Calculated properties

Within GGA-PBEsol, CaAuGa₆ (#123) is found to have a softest optical mode frequency at q = 0 (negative if unstable) of 33.82 1/cm, a phonon-induced electrical resistivity parallel to the basal plane at 300 K of 18.67 micro-ohm cm, a phonon-limited resistivity along the c axis at 300 K of 47.78 micro-ohm cm, an e-ph coupling constant of 0.712 and an electron mean free path (EMFP) at 300 K of 6.499 nm.

Within DFT-LDA, Na₂OsZnC₆N₆ (#225) is found to have a direction-averaged hole mass mh (harmonic mean) of 1.444 m_0.

Nb₆MoPt (#200) was studied in LAK, where its calculated energy band gap equals 0.00 eV.

Within DFT-LDA, ordered HgSe₀.₄Te₀.₆ (#160) is found to have a softest optical mode frequency at q = 0 (negative if unstable) of 16.16 1/cm.

Within DFT-LDA, In4AsSb3 (Pmm2) is found to have a mean atomic volume of 32.2 Å^3/atom.

Within Stillinger-Weber (force field), Hg₄ZnSeTe₄ (#160) is found to have a softest optical mode frequency at q = 0 (negative if unstable) of 22.32 1/cm.

Within GGA-PBEsol, MgInGa₄S₈ (#216) (-1% strain applied along the [111] axis) is found to have a softest optical mode frequency at q = 0 (negative if unstable) of 65.33 1/cm.

Nb₄Au₃ (#191) (cell parameters taken from Nb₄Cu₃) was studied in HSE (remark: doubtful), where its DOS near EF (about ±0.2 eV) equals 0.716 states/eV per atom.

Within GGA-PBEsol, MgSnCl₆ (#148) is found to have a mean atomic volume of 23.4 Å^3/atom.

Cd₃Mg₃S₅Te (#156) was studied in revPBE0, where its calculated energy band gap equals 1.78 eV.

LaInS₂ (#160) was studied in GGA-PBEsol (remark: without LO-TO splitting), where its highest-frequency Γ mode without LO–TO splitting equals 235 1/cm.

Sr₂CaLaIr (#123) was studied in r²SCAN, where its electron-phonon resistivity at 300 K equals 29.0 micro-ohm cm.

Within vdW-DF-cx, Al₃GaN₂As₂ (#35) (remark: doubtful: it includes the strain energy of another functional's geometry) is found to have a formation energy of -0.60 eV per atom.

In experiments on unstrained Ga2O3 (α, R-3c), the density is 6.44 g/cm³ (X-ray density). Ga₂O₃ (#160) ((0001) in-plane biaxial strain of -1%) was studied in r²SCAN, where its cell length a equals 3.120 angstrom, its lattice parameter c equals 18.02 angstrom, its calculated density equals 6.148 g/cm^3, its nearest-neighbor distance averaged over all atoms equals 1.936 angstrom, its min. O–1NN distance equals 1.802 angstrom and its longest O–neighbour distance in the first coordination sphere equals 2.060 angstrom.

In experiments on unstrained ZnO (P63mc), the static permittivity is 8.84 (compressional-mode transducer orientation). rock-salt ZnO (Fm-3m) (-0.5% uniaxial strain along [111]) was studied in r2SCAN+D4, where its static dielectric constant equals 23.1.

Within TASK, Li12BiSb3 (Pm-3m) is found to have a direction-averaged hole mass mh (harmonic mean) of 0.315 m_0.